{"compound": "In3 S2 Sb3 Se4 Te3", "system": "2D slab", "method": "PBE+D3", "remark": "doubtful", "ionization energy [eV]": 5.82}
{"compound": "Cu2 O3 Sr1", "space_group": "Pmmn, No. 59", "system": "(100)-oriented surface, 4.0 Å film", "method": "GGA-PBE", "ionization energy [eV]": 4.49}
{"compound": "HZO", "space_group": "P-42_1m, No. 113", "system": "(001)-oriented surface, 19.3 Å film", "method": "HSE06@PBE", "ionization energy [eV]": 6.79}
{"compound": "MgBe3O4", "space_group": "P3m1", "system": "(11-20) surface, 7.2 Å film", "method": "GGA-PBE", "ionization energy [eV]": 5.99}